compound; symmetry; system; functional; defect formation enthalpy ΔH_f [eV]
Cu6HfWTe4Se4; F-43m; neutral Vac_Cu, Cu-rich growth conditions; DFT-r2SCAN; 0.91
VWNiPt3; Pmm2; neutral Va_Ni, Ni-rich growth conditions; DFT-r2SCAN; 1.71
HfPd2Ag; I4/mmm; neutral Pd vacancy, Pd-rich; DFT-r2SCAN; 2.45
Mg3CdSe4; P-43m; neutral Mg vacancy, Mg-rich; r2SCAN+rVV10; 5.70
KBaCuSnSe4; I222; neutral Vac_Cu, Cu-rich growth conditions; DFT-r2SCAN; 0.23
LiMgAl4V6O16; R-3m; neutral Va_O, O-rich growth conditions; DFT-r2SCAN; 6.18
Y9Co8Ga7; Pm; neutral Vac_Y, Y-rich growth conditions; DFT-r2SCAN; 0.48
Nb36O37; Cmmm; neutral O vacancy, O-rich; DFT-r2SCAN; 1.67
GeNb2Te4; P2_1/c; neutral Vac_Ge, Ge-rich growth conditions; r2SCAN+rVV10; 1.60
SrLa3Al4O12; Im-3m; neutral Vac_O, O-rich growth conditions; DFT-r2SCAN; 0.37
MgVO2; R-3m; neutral Va_V, V-rich growth conditions; r2SCAN+U; 1.12
Sc4AlN3; Cmcm; neutral Vac_Sc, Sc-rich growth conditions; DFT-r2SCAN; 3.18
Li3MgScZrN4; Cm; neutral N vacancy, N-rich; DFT-r2SCAN; 4.21
BeZnSi2As4; P222_1; neutral Vac_Zn, Zn-rich growth conditions; DFT-r2SCAN; 2.52
LiCaLu31O46; P1; neutral Vac_Lu, Lu-rich growth conditions; DFT-r2SCAN; 1.59
Ca2Rh2Zn; Immm; neutral Vac_Ca, Ca-rich growth conditions; DFT-r2SCAN; 3.18
La3AsSe3; R3c; neutral Vac_Se, Se-rich growth conditions; DFT-r2SCAN; 4.27
Ba3V6O17(O2); P1; neutral Va_V, V-rich growth conditions; DFT-r2SCAN; 10.81
MnScHf2N4; P4/mmm; neutral Vac_N, N-rich growth conditions; DFT-r2SCAN; 3.26
KY2CuTeSe3; Cmcm; neutral Vac_Te, Te-rich growth conditions; r2SCAN+rVV10; 4.40
AlTiGeO4(AsO4); P3_1; neutral Vac_O, O-rich growth conditions; DFT-HSE06; 2.92
Ti3ON3; I-43m; neutral Vac_N, N-rich growth conditions; DFT-r2SCAN; 2.95
CdSnSe2; R-3m; neutral Cd vacancy, Cd-rich; DFT-r2SCAN; 0.91
Th2CuAu3; P6/mmm; neutral Cu vacancy, Cu-rich; DFT-r2SCAN; 0.89